Formula, Space group, Case, Theory, Result
Sn2GeSiO8, Pmmm, -, mBJ, electron effective mass m* 0.31 mₑ
orthorhombic Hf2ScKO6, Pmm2, on the lattice of KScTi2O6, DFT-r2SCAN, calculated lowest direct band-gap energy E_dir 4.335 eV